Within HSE06+D3, C4H2S4 (space group P1) is found to have a calculated smallest direct gap of 1.29 eV and a ρ of 1.87 g/cm^3. SrCuScS3 (space group P21/m) was studied in HSEsol, where its volume per atom equals 20 Å³/atom. Sc3Pd2Pt4Ga3 (space group P-3m1) (no spin) was studied in GGA-PBE, where its volume per atom equals 16 Å³/atom. Within r2SCAN+rVV10, NaVO2F2 (space group I41md) is found to have a ρ of 3.56 g/cm^3, a decomposition energy (negative if stable) of 114 meV per atom and a cohesive energy per atom of 4.99 eV per atom.